Calculated properties

compound, space group, case, functional, remark, result
monoclinic Cd2SnO4, C2/m, -, DFT (LDA), doubtful: it includes the strain energy of another functional's geometry, E_f -1.56 eV/atom
cubic PdSnS, P213, -, DFT (r2SCAN), -, E_f -0.55 eV/atom
(100) tetragonal UBi2 surface, P4/nmm, 8.8 Å film, DFT-PBEsol, not the ground state, density of states within about 0.2 eV of the Fermi energy 2.679 states/eV per atom; near-EF spin polarization 76.49 %; largest local spin magnetic moment μ_spin 2.272 μ_B
orthorhombic Pt2CuAl5, Cmmm, -, DFT-PBEsol, -, density of states within about 0.4 eV of the Fermi energy 0.336 states/eV per atom
monoclinic Ca2CdI6, C2/m, -, LDA (VWN), -, hole conductivity effective mass (directional harmonic mean) 0.795 m₀
monoclinic ordered Ga0.375Al0.625P0.625As0.375, Cm, -, DFT (r2SCAN), -, E_f -0.62 eV/atom
orthorhombic Pt2Cu5Ge, Pbam, -, DFT (r2SCAN), -, density of states within about 0.4 eV of the Fermi energy 0.315 states/eV per atom
orthorhombic La4Pt2AuPb, Pmm2, -, HSE12s, -, calculated band gap 0.00 eV
orthorhombic RbAlS2, Ama2, -, HSE12+SOC, -, me* 0.37 m₀
CeTiGe, P4/nmm, -, DFT (LDA), doubtful: it includes the strain energy of another functional's geometry, E_f -0.55 eV/atom
Ta3W3Mo, Cm, "neutral Mo vacancy, 28-atom cell, from the pure elements", DFT-PBEsol, -, formation energy 4.07 eV
(001) orthorhombic Hf2N surface, Pnnm, 9.6 Å film, hybrid DFT (HSE06), -, calculated band gap 0.00 eV
Sr2MnGe2OS6, P-421m, "In substituting for Ge, 1 in 8", DFT (r2SCAN), not the ground state, net spin magnetic moment per cell 19 μ_B; largest local spin magnetic moment μ_spin 4.239 μ_B
monoclinic SnSSe, C2/c, "freestanding sheet, 1 layer", mBEEF, doubtful: it includes the strain energy of another functional's geometry, E_f -0.36 eV/atom
triclinic Cu3AgHg2Si2S8, P1, -, hybrid DFT (HSE06), -, mean interatomic distance between silver and its 4 nearest neighbouring atoms 2.526 Å
InGaAl2S6, R3, "Sn substituting for Al (site 1 of 2), 1 in 6", optB88-vdW, "doubtful: the moment doesn't fit the electron count, so bands are partly filled on this k-mesh", net spin magnetic moment per cell 0.582 μ_B; largest local spin magnetic moment μ_spin 0.126 μ_B
YHfSb, -, "slab cut parallel to the (100) plane, about 8 Å thick (on the ordered crystal's own axes), with Lu for the outermost Y", DFT-PBEsol, -, average distance from each atom to its closest neighbor 3.011 Å; height difference Δz between the highest and lowest atoms 6.660 Å; nearest-neighbour separation between a substitutional atom and the host film 3.053 Å
orthorhombic ordered Sn0.5Ge0.2Si0.3, Imm2, "neutral vacant Ge site (site 1 of 2), 30-atom cell", hybrid DFT (HSE06), -, density of states within about 0.4 eV of the Fermi energy 0.147 states/eV per atom
(110) tetragonal Y5CuTe4 surface, I4/m, 13.4 Å film, r2SCAN+SOC, "doubtful: the average over energy may be far from the value at the Fermi level itself, and can even change the other way", density of states within about 0.2 eV of the Fermi energy 0.425 states/eV per atom
tetragonal Rh2PtSn, P4/mmm, "neutral Rh-on-Sn antisite, 32-atom cell", DFT (r2SCAN), -, mean outward displacement of first-shell atoms from the defect site -0.042 Å; greatest distance moved by any host atom 0.073 Å
Sr2CaAg6, -, "slab cut parallel to the (10-10) plane, about 7 Å thick ({11-20} on the underlying hexagonal axes), with Cu for the outermost Ag", hybrid DFT (HSE06), "doubtful: the k-mesh, or the interpolation on it, may be too coarse", work function 3.09 eV
Sr4Mg3Ag, -, "(110) film, about 11 Å thick (on the ordered crystal's own axes)", AM05, -, density of states within about 0.2 eV of the Fermi energy 0.844 states/eV per atom
Cd4ZnS5, Imm2, -, Stillinger-Weber (force field), -, atomic volume 23.7 Å³ per atom
rhombohedral Cd4Hg3S6Se, R3m, "neutral vacant Cd site (site 2 of 4), 42-atom cell", DFT-PBEsol, "doubtful: the moment doesn't fit the electron count, so bands are partly filled on this k-mesh", net spin magnetic moment per cell 0.666 μ_B; largest local spin magnetic moment μ_spin 0.088 μ_B